crystal & symmetry & functional & atomic volume [A^3/atom] \\
\hline
cubic Cu$_3$Ho$_3$Sb$_4$ & I$\bar{4}$3d & r2SCAN meta-GGA & 21.5 \\
La2PtCu & Pmc21 & r2SCAN meta-GGA & 25.1 \\
tetragonal MoSc$_2$ & P4/nmm & r2SCAN meta-GGA & 21.4 \\
hexagonal Ga$_2$Fe$_6$B & P$\bar{6}$2m & r2SCAN meta-GGA & 11.6 \\